{"compound": "monoclinic hafnium oxide", "system": "Sc–Cu complex (Sc_Hf–Cuᵢ), spin-polarized, total moment 0 μB at charge state +2 and 1 μB at charge state +1", "method": "HISS", "remark": "such values missed their lab check", "E(q = +2, Req of q = +1) − E(q = +2, Req of q = +2) [eV]": 1.14, "Huang–Rhys factor in charge state +2, starting from the geometry of charge state +1": 22, "accepting-mode phonon energy ħΩ for charge state +2, along the +2/+1 configuration coordinate [meV]": 46, "E(q = +1, Req of q = +2) − E(q = +1, Req of q = +1) [eV]": 1.25, "Huang–Rhys factor in charge state +1, starting from the geometry of charge state +2": 25, "accepting-mode phonon energy ħΩ for charge state +1, along the +2/+1 configuration coordinate [meV]": 44}